monoclinic Ca2N3PSnTi [#6], -2.4% (001) biaxial strain | DFT-HSE06 | calculated band gap 0.56 eV
beta-quartz O2Si, +1.2% uniaxial strain parallel to [0001] | LMBJ | calculated band gap 8.97 eV; vs observed: unstrained O2Si (phase not stated): band gap = 9.0 eV (300 K)
Hg4SnSe2Te3 [R3m] | DFT-HSE06 | calculated band gap 0.00 eV
Sb3InTe6 [R-3m], R-3m order with 17% unlike pairs | r2SCAN+D3(BJ) | calculated band gap 0.00 eV
monoclinic BaFeO6Se [#5], parallel spin alignment | PBE0 (remark: doubtful) | calculated band gap 4.02 eV
rhombohedral CrLiTe2 [#166] | DFT-r2SCAN | calculated band gap 0.16 eV
Sr3Fe2O4Br2 [I4/mmm], on the lattice of Sr3Fe2O4Cl2 | HSEsol (remark: doubtful: the run may have ended in a false, metastable or unconverged electronic or spin state) | calculated band gap 0.00 eV
rhombohedral Al5Bi7Ga2 [#160], same cell size and shape as Ga2Al5Sb7 | DFT-HSE06 | calculated band gap 0.23 eV
tetragonal ordered MgSn0.5Si0.5N2 [#121], pressurized to 4.5 GPa | DFT-HSE06 | calculated band gap 2.92 eV
tetragonal Ga5IrTi [#123] | LAK | calculated band gap 0.00 eV
CoAl3 [P63/mmc], +2.25% uniaxial strain along [0001], other dimensions held | DFT-r2SCAN | calculated band gap 0.00 eV
rhombohedral Ag2Cl6LaNa [#146], pressurized to 6 GPa | DD-RSH-CAM | calculated band gap 5.74 eV
orthorhombic S3Sr [#41], +2.4% (001) biaxial strain | B3LYP | calculated band gap 2.60 eV
monoclinic C6I6 [#14], -2.25% (001) biaxial strain, out-of-plane dimension fixed | HSE06+D3 | calculated band gap 2.05 eV
monoclinic P5Y [#11], +3% uniaxial strain parallel to [100] | DFT-HSE06 | calculated band gap 0.69 eV
hexagonal S2Sn [#187] | r2SCANh | calculated band gap 1.26 eV; vs observed: S2Sn (P-3m1): band gap = 2.31 eV
hexagonal Cl3Lu [#176] | DFT-HSE06 | calculated band gap 5.20 eV
Pb2TiBiSe6 [R-3] | DFT-r2SCAN | calculated band gap 0.00 eV
cubic Ag3HfNaS4 [#215] | DFT-PBEsol | calculated band gap 1.32 eV
Li2GeSe3 [Imm2] | DFT-HSE06 | calculated band gap 1.54 eV
Co5Ni3Pt2 [Amm2] | HSEsol | calculated band gap 0.00 eV
hexagonal LaPd [#194] | BEEF-vdW | calculated band gap 0.00 eV
Mg2VO3 [P-3m1] | rSCAN (remark: doubtful: a missing or small moment may come from starting with too little spin, or none) | calculated band gap 0.00 eV
monoclinic MnPd10 [#12] | WC | calculated band gap 0.00 eV